DFT results

Calculations on monoclinic ZrGaH3 (No. 15) with DFT-PBE yield a density of states N(E) averaged over approximately E_F ± 0.4 eV of 0.206 states/eV per atom.